Task: estimate the r2SCAN meta-GGA result for the XPS O 1s signal of brookite TiO2 (reference: IrO2, in space group 136).
Answer: E_B measured from E_VBM 527.70 eV, shift in binding energy -2.30 eV, initial-state contribution to the core-level shift -3.31 eV and final-state contribution to the CLS 1.01 eV